DFT results

When gaseous CoH⁻ (quartet, anion of: cobalt monohydride) is calculated with ωB97X-D3(BJ) (remark: a ground state's spin is unsure), the zero-point energy is 0.090 eV and the harmonic wavenumber is 1452 cm-1. We ran r2SCAN+rVV10 on r2SCAN geometries on an added copper atom in amorphous SiO2 of normal density made by bond switching (charge state q = +1, electron chemical potential at midgap, average over the cells' most stable sites) (remark: not checked against measurements; the glass is a bond-switching model) and found that its solution energy (against bulk Cu) is 2.05 eV and its solution energy (against a free Cu atom) is -2.09 eV. When nitrogen incorporated in place of oxygen in a low-density amorphous InGaZnO4 network (mass density 5.53 g/cm³) (O site, d(Ga–O) = 1.81, 1.90 Å and d(In–O) = 2.14 Å in the defect-free cell) is calculated with r²SCAN (remark: a learned potential made the glass; not checked against measurements, and a related check on crystals missed; the RPA puts such levels lower in energy; one site in one model), the transition level below conduction band (+1/-1) is 0.80 eV. We ran HSE06 (relaxed in HSE06) on oxygen vacancy in amorphous In–Ga–O (In:Ga = 3:1) (remark: a learned potential made the glass; not checked against measurements) and found that its standard deviation over samples of the long-range migration barrier from the deepest site (charge +2) is 0.23 eV. When gaseous ZnMe(vinyl) (name: methyl(vinyl)zinc) is calculated with ωB97X-D3(BJ), the Hirshfeld charge on the Zn atom is 0.51 e, the Hirshfeld charge on the methyl ligand is -0.24 e and the Hirshfeld charge on the vinyl ligand is -0.27 e. When the reaction MoCp2H2 → C10H11Mo* + H* (by C-H scission; MoCp2H2 = bis(cyclopentadienyl)dihydridomolybdenum) on Pt(111) (clean surface) (in-plane cell area 1.07 nm², pressure of the gas 10 Pa) is calculated with transition-state theory on r2SCAN+rVV10 (remark: this method missed its lab check on sticking probabilities; assumes that the H is carried off; its electronic state is in doubt; the adsorbed molecule has a nearly broken bond; with estimated vibrations), the log10 of the net rate per site in s⁻¹, ignoring competing reactions (150 °C) is 3.9, the log10 of the net rate per site in s⁻¹, ignoring competing reactions (250 °C) is 4.2, the log10 of the net rate per site in s⁻¹, ignoring competing reactions (350 °C) is 4.1 and the log10 of the net rate per site in s⁻¹, ignoring competing reactions (450 °C) is 4.1. We ran r2SCAN-D4//ωB97X-D3(BJ) on the gas-phase dissociative electron attachment e⁻ + FeCpH(CO) → FeCp(CO) + H⁻ (remark: not checked against measurements) and found that its thermochemical threshold energy at 0 K is 1.71 eV. When a Nb_C center in 4H-SiC (4H polytype, C k site, charge state +2, 1 unpaired electron, Nb relaxed off-site) is calculated with GGA-PBEsol (remark: from a small supercell, whose images affect the defect strongly), the distance from Nb to C (the nearest C among the neighbors of Nb and of its starting site) is 2.28 Å, the stretching force constant between Nb and C (the nearest C among the neighbors of Nb and of its starting site) is 8.6 eV/Å², the distance from Nb to Si (the 2 nearest Si among the neighbors of Nb and of its starting site) is 2.34 Å, the stretching force constant between Nb and Si (the 2 nearest Si among the neighbors of Nb and of its starting site) is 14.9 eV/Å², the distance from Nb to Si (the 3rd nearest Si among the neighbors of Nb and of its starting site) is 2.34 Å and the stretching force constant between Nb and Si (the 3rd nearest Si among the neighbors of Nb and of its starting site) is 12.0 eV/Å². We ran GGA-PBEsol on the band of the N-H stretch of hydrogen-bonded NH2 bonded to two Si (the higher in wavenumber of 2 such; one mode per cell) at the reacting site before the step N-MoCl4* + NH3 → N-MoCl3(NH2)* + HCl (earlier: MoCl5 binds at N-H and loses Cl as HCl; one surface proton had also moved) on β-Si3N4(0001) covered with NH2 (6.0 nm⁻²) and NH (6.0 nm⁻²) (simulation cell of 1.5 nm²) (remark: not checked against measurements) and found that its infrared intensity (per cell, field normal to the surface) is 130 km/mol. When W-O cleavage by aqueous HO2⁻ (O-O bond preserved) in a WO2(OH)-OWO2OH cluster representing WO3 (3 extra explicit H2O, [etchant] = 1 M, incoming ligand coordinates to the metal first) is calculated with r2SCAN-D4/SMD//B3LYP-D4 (remark: this method missed its lab check; rough, as its top isn't a saddle; the metal has fewer neighbors than in many solids, so may react far more easily than its film; the metal may hold too few waters; ωB97M-V's barriers on metals are below measured ones; forms with a further bridge, which can be much lower, were left out), the Gibbs energy barrier at 25 °C (largest rise from the reactants or any minimum reached first) is 24.5 kJ/mol and the log10 of the Eyring rate per bond in s⁻¹ (25 °C, 1 mol/L of etchant) is 8.5. When the reaction [Ge(C6H4O2)(OH)2(H2O)](aq) ⇌ [Ge(C6H4O2)(OH)3]⁻(aq) + H⁺(aq) (ligand, in any protonation state: catecholate) is calculated with r2SCAN-D4/SMD//B3LYP-D4 with no outer waters and a literature proton hydration energy (remark: the same calculation in ωB97M-V/SMD missed its lab check; the method's mean absolute error on like measurements is 4.0 log units), the pKa at 25 °C is 0.7. We ran rev-vdW-DF2 on the acetic acid/Ti(0001) adsorption system with a clean substrate surface (associative (non-dissociative) adsorption at 0.84 nm⁻²) (remark: the program warned about an electronic state; at best metastable, as a reacted form is lower in r2SCAN+rVV10) and found that its shortest bond from adsorbate O to surface Ti is 2.03 Å. When the reaction O-H* + O-Si(OEt)3* → (O)2Si(OEt)2* + EtOH (later ligand exchange; following O-H* + Si(OEt)4 → O-Si(OEt)3* + EtOH; the grafted Si is bonded to one O of the surface) on hydroxylated α-Al2O3(0001) surface (15.3 bridging OH nm⁻²) (surface supercell of 1.37 nm²) is calculated with HSE06-D3(BJ)//r2SCAN+rVV10 (remark: r2SCAN+rVV10 missed its lab check on barriers), the activation barrier is 1.24 eV and the reverse barrier (from the adsorbed products) is 0.95 eV. When an As_O center in alpha-quartz SiO2 in No. 154 (most stable configuration of each charge state) is calculated with DD-r2SCAN (remark: the supercell may bias an open shell's anisotropy; not checked against measurements), the lowest principal value of the elastic dipole (positive if it expands the crystal) (charge 0) is 3.0 eV, the middle principal value of the elastic dipole (positive if it expands the crystal) (charge 0) is 5.2 eV and the highest principal value of the elastic dipole (positive if it expands the crystal) (charge 0) is 14.0 eV. We ran HSE on an interstitial C atom close to the interface between SiO2 and 4H-SiC(1-100) (0.1 Å into the amorphous SiO2 from interface 1, bonded to 1 C + 1 O + 1 Si at charge +2, bonded to 1 C + 3 Si at charge -2) (remark: one site in one model; one charge is only metastable; this method missed its lab check) and found that its vertical level above valence band of 4H-SiC (charge -1 to -2) is 3.92 eV, its relaxation energy after the vertical transition (charge -1 to -2) is 0.49 eV, its vertical level above valence band of 4H-SiC (charge -2 to -1) is 2.76 eV, its relaxation energy after the vertical transition (charge -2 to -1) is 0.67 eV and its mass-weighted displacement ΔQ between the charge states (-1/-2) is 1.4 amu^½ Å. When orthorhombic NiYSi3 in No. 65 (r²SCAN geometry, a < c < b setting) is calculated with PBEsol + Boltzmann transport with a constant mean free path (remark: the same calculation in r2SCAN missed its lab check; a component's sign depends on the scattering that is assumed; so anisotropic that a polycrystal's value can lie far from the mean), the ordinary weak-field Hall coefficient at 295 K (negative if electron-like) (field along a) is -0.710 ×10⁻¹⁰ m³/C, the ordinary weak-field Hall coefficient at 295 K (negative if electron-like) (field along b) is 4.85 ×10⁻¹⁰ m³/C, the ordinary weak-field Hall coefficient at 295 K (negative if electron-like) (field along c) is -3.97 ×10⁻¹⁰ m³/C and the ordinary weak-field Hall coefficient at 295 K (negative if electron-like) (averaged over directions) is 0.057 ×10⁻¹⁰ m³/C. We ran transition-state theory with Eckart tunneling on ωB97M-V//ωB97X-D3(BJ) (ωB97X-V for some structures) on the gas-phase oxidative addition NiCl2 + NH3 → NiH(NH2)Cl2 (remark: this method missed its lab check on rates; needs a change of spin, so may be far slower; may be far slower at low pressure; the pair may be trapped as a complex) and found that its log10 of the reaction probability per collision (100 °C, singlet path, high-pressure limit) is -34.7, its log10 of the reaction probability per collision (200 °C, singlet path, high-pressure limit) is -28.2, its log10 of the reaction probability per collision (300 °C, singlet path, high-pressure limit) is -23.8 and its log10 of the reaction probability per collision (400 °C, singlet path, high-pressure limit) is -20.8. When the reaction RuO4* → RuO3* + O* on Ru(0001) precovered with 11.8 Si per nm² (1.02 nm² cell) is calculated with harmonic transition-state theory on RPBE//rev-vdW-DF2 (remark: it may split as it lands; the layer has a lower arrangement that the search missed; the barrier may be too high, as the path starts above the reactants' lowest state; the saddle has no imaginary mode on a rigid slab; the surface itself rearranges; the layer rearranges into a lower form than its reference; may be too fast, as any rise to the separated fragments isn't counted), the log10 of the forward rate constant in s⁻¹ (200 °C) is 10.7, the log10 of the forward rate constant in s⁻¹ (300 °C) is 11.1 and the log10 of the forward rate constant in s⁻¹ (400 °C) is 11.4. When a La_Hf center in monoclinic HfO2 in No. 14 (charge +2, spin 3/2, about C1 symmetry, nucleus: O with 3 Hf at 2.13 to 2.17 Å, 1 La at 2.37 Å and 1 O at 2.37 Å, 2.37 Å from the atom with the most spin) is calculated with DD-PBE0 on HSE06 geometries (remark: a lower, rearranged state exists), the isotropic ¹⁷O hyperfine coupling a is -2.00 MHz, the axial ¹⁷O hyperfine coupling b (A∥ = a + 2b) is -3.43 MHz, the quadrupole coupling eQVzz/h of ¹⁷O is 0.59 MHz and the net spin on the atom (in its Voronoi cell) is 0.056 electrons. When Ta in Im-3m is calculated with r²SCAN (remark: not checked against measurements), the bulk ballistic conductance per area at 300 K (along [100]) is 1.76 ×10¹⁵ S/m². We ran rev-vdW-DF2//r2SCAN+rVV10 on tetrakis(dimethylamido)molybdenum adsorbed on Cu(111) (clean surface) (supercell area of 0.88 nm²) (remark: this method missed its lab check on desorption; crowded by its periodic images) and found that its molecular adsorption energy (negative if bound) is -1.20 eV. We ran ωB97X-D3(BJ) on gaseous Si(CH2tBu)Cl3⁻ (doublet, anion of: trichloro(neopentyl)silane) and found that its lowest Hirshfeld spin population on one Cl atom is 0.04 and its highest Hirshfeld spin population on one Cl atom is 0.17. When the gas-phase dissociative electron attachment e⁻ + i-C3F7OCH3 → CH3OC(CF3)2⁻ + F (parent molecule: heptafluoroisopropyl methyl ether) is calculated with B2GP-PLYP-D3(BJ)//ωB97X-D3(BJ) (remark: not checked against measurements), the thermochemical threshold energy at 0 K is 2.47 eV. We ran LDA on r2SCAN+rVV10 geometries on a free-standing ZrO2 slab (parent phase: cubic Fm-3m, orientation: (110), cation layers: 5) (clean surface, symmetry-constrained) (remark: not checked against measurements; keeps its phase only while its symmetry is held) and found that its surface energy (mean of both faces) is 1.7 J/m2, its energy relative to the bulk monoclinic (P21/c) phase is 891.1 meV per cation and its magnitude of the difference between its faces' vacuum levels is 0.00 eV. When carbon on an aluminum site at an I1-type (0001) stacking fault in hexagonal AlN in No. 186 (q = +1) is calculated with r²SCAN (remark: not checked against measurements), the segregation energy (on the site nearest the fault plane, negative if bound, from the side of the polar fault on which the guest's energy is lower) is 0.135 eV and the segregation energy (on the lowest site near the fault, negative if bound, from the side of the polar fault on which the guest's energy is lower) is 0.010 eV. We ran optB86b-vdW on r2SCAN geometries on Cu on Mo's site in Mo2N in I41/amd (remark: not checked against measurements; the host's order may not be its lowest; the perfect host can distort, which makes this less sure; may not be converged with the cell's size) and found that its solution energy (against bulk Cu and bulk Mo) is 0.68 eV. When the aqueous cleavage of the Si-As bond of Si(OH)3-AsH2 (a cluster model of arsenic-doped silicon) by OH⁻ (plus 3 explicit H2O, etchant conc. 1 M, proceeding associatively) is calculated with PBE0-D3(BJ)/SMD//B3LYP-D4 (remark: this method missed its lab check), the Gibbs energy of the reactant complex relative to the separated reactants (25 °C) is -16.0 kJ/mol, the Gibbs energy of the first transition state relative to the separated reactants (Si-O forms and H transfer, 25 °C) is 45.9 kJ/mol, the Gibbs energy of the first intermediate relative to the separated reactants (adduct, 25 °C) is 9.4 kJ/mol, the Gibbs energy of the second intermediate relative to the separated reactants (with the bond broken and a new group on the center, 25 °C) is -40.9 kJ/mol, the Gibbs energy of the third transition state relative to the separated reactants (H transfer, 25 °C) is -26.6 kJ/mol and the Gibbs energy of the product complex relative to the separated reactants (25 °C) is -74.8 kJ/mol. We ran ωB97M-V//ωB97X-D3(BJ) on the gas-phase dissociative electron attachment e⁻ + AlMe(OH)2 → Al(OH)2⁻ + CH3 (remark: not checked against measurements) and found that its thermochemical threshold energy at 0 K is 2.20 eV. We ran a collision-limit estimate on CCSD(T)//PBE0-D3(BJ) on the gas-phase reaction Hf(iPr)4 → Hf(iPr)3 + iPr (remark: not checked against measurements) and found that its log10 of an upper bound on the high-pressure rate constant in s⁻¹ (200 °C) is -13.6, its log10 of an upper bound on the high-pressure rate constant in s⁻¹ (300 °C) is -7.6 and its log10 of an upper bound on the high-pressure rate constant in s⁻¹ (400 °C) is -3.4. When the gas-phase dissociative ionization e⁻ + CH2FBr → CH2Br⁺ + F + 2 e⁻ is calculated with ωB97M-V//ωB97X-D3(BJ), the thermochemical threshold energy at 0 K is 13.26 eV. We ran optB88-vdW//r2SCAN+rVV10 on the reaction [CH3O3S]* + Mo(CO)6 → [CH3O3S]Mo(CO)5* + CO at a full inhibitor layer of methanesulfonic acid (bound by MeSO3H → CH3SO3* + ½ H2; 5.9 per nm²) on Mo(110) (clean surface) (supercell area of 1.54 nm²) (remark: not checked against measurements) and found that its transition-state energy (relative to the separated reactants) is 0.81 eV, its activation barrier (from the adsorbed state) is 1.39 eV, its reaction energy (from the separated reactants to the adsorbed products) is 0.04 eV and its reaction energy (from the separated reactants to the separated products) is 0.24 eV. When HCl on the Al-terminated (100) surface of RuAl precovered with 20.5 O/nm² (A = 1.07 nm²) is calculated with optB88-vdW//rev-vdW-DF2 (remark: the same calculation in rev-vdW-DF2 missed its lab check on clean surfaces; the surface itself rearranges; the layer has a lower arrangement that the search missed; may include a further rebuilding of the surface), the adsorption energy (negative if bound) is -0.42 eV and the change in adsorption energy from the clean surface (positive if weaker) is -0.11 eV.